crystal; space group; case; functional; remark; result
vacuum-separated Hf0.5Zr0.5O2 (010) slab containing 6 cation planes and constructed from the non-centrosymmetric orthorhombic structure (space group Pca2_1); -; polar c axis, alternating Hf/Zr planes, 2 × (O → 2 F) per 27 Å² surface cell on each side; r2SCAN on r2SCAN+rVV10 geometries; "not checked against measurements; it may have no barrier to the lower form; only metastable"; "surface energy (mean of both faces, relative to the crystal and free HF and H2O at 0 K) -1.23 J/m²; energy relative to the bulk monoclinic (P21/c) phase and free HF and H2O at 0 K -284.7 meV per cation; energy change from the bare film (per O replaced by 2 F, taking up HF and giving off H2O, negative if favorable) -2.644 eV; magnitude of the difference between its faces' vacuum levels 0.01 eV"
vacuum-separated ZrO2 (-101) slab containing 8 cation layers and constructed from the monoclinic structure (space group P21/c); -; 1 O per face in a 35 Å² surface unit cell, each replaced with 2 F; PBEsol on r2SCAN+rVV10 geometries; not checked against measurements; "surface energy (mean of both faces, relative to the crystal and free HF and H2O at 0 K) 0.22 J/m²; energy relative to the bulk monoclinic (P21/c) phase and free HF and H2O at 0 K 60.7 meV per cation; energy change from the bare film (per O replaced by 2 F, taking up HF and giving off H2O, negative if favorable) -2.476 eV; magnitude of the difference between its faces' vacuum levels 0.00 eV"
a free-standing (111) film of 5 cation layers cut from monoclinic (P21/c) HfO2; -; with 4 × (O replaced by NH) on each face per 49 Å² cell; one-shot HSE06 on r2SCAN+rVV10 orbitals and geometries; not checked against measurements; "surface energy (mean of both faces, relative to the crystal and free NH3 and H2O at 0 K) 2.68 J/m²; energy relative to the bulk monoclinic (P21/c) phase and free NH3 and H2O at 0 K 814.0 meV per cation; energy change from the bare film (per O replaced by NH, taking up NH3 and giving off H2O, negative if favorable) 1.011 eV"
diplatinum silicide (Pt2Si); No. 139; (112) face, axes: 4.0 × 4.0 × 6.0 Å; RPBE//rev-vdW-DF2; not checked against measurements; surface energy 1.16 J/m²
copper dialuminide (CuAl2); No. 140; (110) face, outer planes as cut: Cu2/Al/Al2/Al at depths of 0.0/0.8/2.1/3.5 Å, axes: 6.0 × 6.0 × 4.9 Å; rev-vdW-DF2; not checked against measurements; "surface energy (at mid-range chemical potentials) 2.00 J/m²; surface energy (Al-poor limit) 1.96 J/m²; surface energy (Al-rich limit) 2.04 J/m²"
Mo3Si; Pm-3n; (211) surface, outer planes as cut: Mo2/Mo2Si2/Mo2/Mo2 at depths of 0.0/0.5/1.0/2.0 Å; r2SCAN+rVV10//rev-vdW-DF2; not checked against measurements; surface energy 3.17 J/m²
unsupported 4-cation-layer slab model of the rutile (P42/mnm) TiO2 (110) surface; -; 2×1 in-plane cell, uptake of 5 H2O per face per 38 Å²; LDA on r2SCAN+rVV10 geometries; the same calculation in r2SCAN+rVV10 missed its lab check; "surface energy (mean of both faces, relative to the crystal and free H2O at 0 K) -1.60 J/m²; energy change from the bare film (per H2O taken up, negative if favorable) -1.132 eV"
unsupported orthorhombic GeO2(001) film (α-PbO2 type, Pbcn, 5 cation layers); -; indexed with a = 4.3 Å, b = 5.3 Å, c = 4.8 Å, no adsorbates; one-shot HSE06 on r2SCAN+rVV10 orbitals and geometries; not checked against measurements; "surface energy (mean of both faces) 1.20 J/m²; energy relative to the bulk rutile (P42/mnm) phase 458.0 meV per cation; energy of the crystal that it was cut from relative to the bulk rutile (P42/mnm) phase 115 meV per cation"